Q: What does DFT-PBE give for Ga4AlSb5 (I-4) (remark: doubtful: it includes the strain energy of another functional's geometry)?
A: The formation energy is -0.15 eV per atom.